| crystal | system | functional | remark | oxygen-17 quadrupolar coupling C_Q [MHz] |
|---|---|---|---|---|
| low-density non-crystalline InGaZnO4 (mass density 5.53 g/cm³) | O atom (bonded to 1 In, 1 Ga and 2 Zn; 3.35 Å from the defect) at an O vacancy holding one H (charge +1; as H on metal; the missing O was bonded to 2 In and 1 Zn; nearest metals In at 1.9 Å, In at 2.0 Å, In at 3.2 Å, Zn at 3.4 Å and In at 3.4 Å) | HSE06 on r2SCAN geometries | such values missed their lab check; a learned potential made the glass; includes a lasting rearrangement of the glass; the sign means little, as η is near 1 | -2.78 |